MoP (P-6m2), Mn migration by the vacancy mechanism, on Mo's site, paired with a vacancy of Mo, rich limits set by the pure elements or spontaneous vacancies, ignoring other compounds
functional: RPBE on r²SCAN geometries
remark: the same calculation in r2SCAN missed its lab check; diffusion in real samples may be far faster
activation energy of diffusion with equilibrium vacancies (Mo-rich): 5.65 eV
activation energy of diffusion with equilibrium vacancies (P-rich): 4.40 eV

NbSi2 (P6222), Re migration by the vacancy mechanism, on Nb's site, paired with a vacancy of Nb, rich limits set by the pure elements or spontaneous vacancies, ignoring other compounds
functional: PBEsol on r²SCAN geometries
remark: the same calculation in r2SCAN missed its lab check; diffusion in real samples may be far faster
activation energy of diffusion with equilibrium vacancies (Nb-rich): 8.80 eV
activation energy of diffusion with equilibrium vacancies (Si-rich): 6.82 eV

Mo₃Si (Pm-3n), sodium diffusion via vacancies, Mo-site species + V_Mo pair, chemical-potential range cut off by elemental precipitation or spontaneous vacancies, stability against other compounds not imposed
functional: PBEsol on r²SCAN geometries
remark: the same calculation in r2SCAN missed its lab check; diffusion in real samples may be far faster
activation energy of diffusion with equilibrium vacancies (Mo-rich): 4.82 eV
activation energy of diffusion with equilibrium vacancies (Si-rich): 4.33 eV

TiTaN₂ (I4₁/amd), indium diffusion via vacancies, atomically ordered alloy, impurity substituting for nitrogen and paired with a vacant nitrogen site
functional: r2SCAN meta-GGA
remark: this method missed its lab check; diffusion in real samples may be far faster
activation energy of diffusion with equilibrium vacancies (against N2): 3.58 eV

HfC (Fm-3m), silver diffusion via vacancies, C-site species + V_C pair, chemical-potential range cut off by elemental precipitation or spontaneous vacancies, stability against other compounds not imposed
functional: r2SCAN meta-GGA
remark: this method missed its lab check; diffusion in real samples may be far faster
activation energy of diffusion with equilibrium vacancies (Hf-rich): 3.77 eV
activation energy of diffusion with equilibrium vacancies (C-rich): 5.21 eV

RhAl (Pm-3m), germanium diffusion via vacancies, Rh-site species + V_Rh pair, chemical-potential range cut off by elemental precipitation or spontaneous vacancies, stability against other compounds not imposed
functional: optB86b-vdW on r²SCAN geometries
remark: the same calculation in r2SCAN missed its lab check; an upper bound; diffusion in real samples may be far faster
activation energy of diffusion with equilibrium vacancies (Rh-rich): 4.81 eV
activation energy of diffusion with equilibrium vacancies (Al-rich): 3.08 eV

Ti₃SiC₂ (P6₃/mmc), niobium diffusion via vacancies, substituting for Si, as a complex with a vacant Si site
functional: r2SCAN meta-GGA
remark: this method missed its lab check; diffusion in real samples may be far faster
activation energy of diffusion with equilibrium vacancies (against bulk Si): 3.23 eV

TiSi2 (Fddd), Ca migration by the vacancy mechanism, on Si's site, paired with a vacancy of Si, axes a < b < c, rich limits set by the pure elements or spontaneous vacancies, ignoring other compounds
functional: r2SCAN meta-GGA
remark: this method missed its lab check; diffusion in real samples may be far faster
activation energy of diffusion with equilibrium vacancies (Ti-rich): 1.99 eV
activation energy of diffusion with equilibrium vacancies (Si-rich): 2.78 eV

CoSi₂ (Fm-3m), iron diffusion via vacancies, Co-site species + V_Co pair, chemical-potential range cut off by elemental precipitation or spontaneous vacancies, stability against other compounds not imposed
functional: PBEsol on r²SCAN geometries
remark: the same calculation in r2SCAN missed its lab check; an upper bound; a lower path may be missing; diffusion in real samples may be far faster
activation energy of diffusion with equilibrium vacancies (Co-rich): 4.63 eV
activation energy of diffusion with equilibrium vacancies (Si-rich): 2.89 eV

ZrN (Fm-3m), osmium diffusion via vacancies, Zr-site species + V_Zr pair, chemical-potential range cut off by elemental precipitation or spontaneous vacancies, stability against other compounds not imposed
functional: RPBE on r²SCAN geometries
remark: the same calculation in r2SCAN missed its lab check; a structure wasn't relaxed in its final electronic state; diffusion in real samples may be far faster
activation energy of diffusion with equilibrium vacancies (Zr-rich): 4.16 eV
activation energy of diffusion with equilibrium vacancies (N-rich): 2.19 eV

WSi2 (I4/mmm), Bi migration by the vacancy mechanism, on Si's site, paired with a vacancy of Si, rich limits set by the pure elements or spontaneous vacancies, ignoring other compounds
functional: PBEsol on r²SCAN geometries
remark: the same calculation in r2SCAN missed its lab check; may not be converged with the cell's size; diffusion in real samples may be far faster
activation energy of diffusion with equilibrium vacancies (W-rich): 1.54 eV
activation energy of diffusion with equilibrium vacancies (Si-rich): 2.21 eV

ZrB₂ (P6/mmm), platinum diffusion via vacancies, Zr-site species + V_Zr pair, chemical-potential range cut off by elemental precipitation or spontaneous vacancies, stability against other compounds not imposed
functional: PBEsol on r²SCAN geometries
remark: the same calculation in r2SCAN missed its lab check; may not be converged with the cell's size; an upper bound; diffusion in real samples may be far faster
activation energy of diffusion with equilibrium vacancies (Zr-rich): 9.90 eV
activation energy of diffusion with equilibrium vacancies (B-rich): 6.66 eV